Simulation summary

| crystal | system | functional | average DOS within approximately ±0.4 eV of the Fermi level [states/eV per atom] |
|---|---|---|---|
| CuAl2S4 | zinc-on-aluminum substitution (Zn_Al) (4-fold site) in a sheet, 1 in 8 | AM05 | 0.361 |